ordered W0.5Mo0.5N in No. 187 | GGA-PBEsol | elastic-constant Debye temperature T_D: 570.5 K
Y3NbO7 in No. 62, constrained to the La3NbO7 lattice | HSE12 | calculated minimum direct band gap: 4.854 eV
titanium monoboride (TiB) in No. 62, +4.5% uniaxial deformation along [100] | GGA-PBEsol | DOS near E_F (about ±0.2 eV): 0.503 states/eV per atom | strain energy per atom: 24.37 meV per atom | axial stress under uniaxial loading (tensile positive): 16.45 GPa
LaNiCoSn2 in No. 129 | r²SCAN | total magnetic moment per atom: 0.2 μB per atom